Simulation summary

Q: What does WC give for the Ba2Te3(110) surface (I4_1md, no. 109) (4.7 Å film)?
A: The calculated band gap is 1.2 eV.

Task: estimate the PBEsol result for a neutral Y-on-Nb antisite defect (site 1 of 2) in LaYNb2O8 (C2, no. 5) (24-atom cell).
Answer: mean outward shift of the defect site's first shell of neighbours 0.274 Å and largest shift of a host atom 0.341 Å

Q: What does PBE give for the ordered Hf0.5Zr0.5O2(010) surface (Pc, no. 7) (5.2 Å film) (remark: doubtful: it includes the strain energy of another functional's geometry)?
A: The surface energy is 1.0 J/m2.

Task: estimate the PBE result for CoNiAl2 (P4/mmm).
Answer: lattice constant a 2.894 Å, lattice constant c 5.688 Å, density 5.983 g/cm³, mean distance to the nearest neighbour 2.485 Å and shortest distance between two atoms 2.477 Å

Task: estimate the PBE result for substitutional Zr on the Y site in half-Heusler yttrium platinum antimonide (1 in 8) (remark: doubtful).
Answer: substitution energy 1.2 eV

Q: What does LDA give for an atomically thin sheet of silicon phosphide?
A: The ionization potential is 6.0 eV.

Task: estimate the PBEsol result for the (010) surface of GeSi2C2Sn (Cm) (3.5 Å film).
Answer: ionization potential 4.9 eV

Task: estimate the PET-OMAD-S (machine-learned potential) result for InBNSb (P3m1, no. 156).
Answer: formation energy 0.1 eV/atom

Q: What does r2SCAN give for ordered In0.75Ga0.25Te (I422, no. 97)?
A: The hole mass (harmonic mean over directions) is 0.354 m_e and the highest zone-centre vibration of the computed cell is 187.8 cm⁻¹.

Task: estimate the PBEsol result for ZrTi2N2O (I4mm, no. 107).
Answer: volume 10 Å³/atom

Q: What does HSE06@PBE give for the rutile germania(110) surface (P4_2/mnm, no. 136) (6.3 Å film)?
A: The electron affinity is 6.0 eV.

Q: What does MACE-MPA-0 (machine-learned potential) give for Ag2Ni2Cd3Sn3 (Pm, no. 6)?
A: The bulk modulus is 65 GPa.

Q: What does HSE06@PBE give for the (100) surface of InGa2P2As (Imm2) (8.1 Å film)?
A: The calculated smallest direct gap is 2.021 eV.

Q: What does HSE06 give for an atomically thin sheet of germanium diselenide?
A: The calculated widest gap near the Fermi level is 1.548 eV and the calculated gap between filled and empty levels is 1.548 eV.

Q: What does PBE+D3(BJ) give for a sheet of HfVS4 (C2/m) (1 layer)?
A: The work function is 5.8 eV.

Q: What does PBEsol give for CdZnTe2 (P3m1)?
A: The calculated widest gap near the Fermi level is 0.746 eV and the calculated gap between filled and empty levels is 0.746 eV.

Q: What does PBEsol give for the HfTa3(010) surface (Cmmm, no. 65) (4.7 Å film)?
A: The surface energy is 2.3 J/m2.

Q: What does PET-OMat-S (machine-learned potential) give for a neutral Sr vacancy in SrZn2P2 (P-3m1) (30-atom cell, from the pure elements)?
A: The formation energy is 4.0 eV.

Task: estimate the PBE result for the TaW(010) surface (Cmmm, no. 65) (13.9 Å film).
Answer: density of states within about 0.2 eV of the Fermi level 0.863 states/eV per atom

Q: What does LDA give for the (010) facet of nisbite (nickel diantimonide) (6.3 Å film)?
A: The density of states within about 0.2 eV of the Fermi level is 0.880 states/eV per atom.

Q: What does WC give for the RhCoAl2(110) surface (P4/mmm, no. 123) (4.2 Å film)?
A: The calculated band gap is 0.0 eV.

Q: What does PBEsol give for the hexagonal niobium disilicide(0001) surface (6.6 Å film)?
A: The density of states within about 0.2 eV of the Fermi level is 0.886 states/eV per atom.

Task: estimate the PET-OMat-S (machine-learned potential) result for TiSi2TaC4 (P3m1, no. 156).
Answer: elastic constant C44 40.04 GPa

Task: estimate the r2SCAN result for SnBiSbTe4 (R3m, no. 160).
Answer: hole mass (harmonic mean over directions) 0.071 m_e

Q: What does optB88-vdW give for HfZrSn2S8 (Pm) (remark: doubtful: it includes the strain energy of another functional's geometry)?
A: The formation energy is -1.1 eV/atom.

Q: What does RPBE give for the (110) surface of Cu4Zn (I4/m) (12.3 Å film) (remark: doubtful: it includes the strain energy of another functional's geometry)?
A: The surface energy is 1.3 J/m2.

Task: estimate the PBEsol result for a neutral In vacancy in InGa2N3 (I-4m2, no. 119) (30-atom cell, from the pure elements).
Answer: formation energy 5.8 eV

Q: What does PBE+D3(BJ) give for 2H-SnS2 (P-3m1)?
A: The lattice constant a is 3.667 Å and the lattice constant c is 5.800 Å.
As measured, it has a = 3.649, c = 5.902 Å (CdI2 type, single crystal, X-ray diffraction).

Task: estimate the LDA result for In2AlNSb2 (P3m1, no. 156).
Answer: density of states within about 0.4 eV of the Fermi level 0.235 states/eV per atom

Q: What does RPBE give for the ordered MgS0.8Te0.2(11-20) surface (R-3m, no. 166) (7.5 Å film) (remark: doubtful: it includes the strain energy of another functional's geometry)?
A: The surface energy is 0.6 J/m2.

Task: estimate the EAM (force field) result for FePt4Co3 (P-4m2, no. 115).
Answer: volume 13 Å³/atom

Q: What does PBE give for ordered AgBr0.5Cl0.5 (P4/mmm, no. 123)?
A: The density is 5.847 g/cm³, the mean distance to the nearest neighbour is 2.850 Å, the mean distance from Br to its 6 nearest neighbours is 2.865 Å and the mean distance from Cl to its 6 nearest neighbours is 2.865 Å.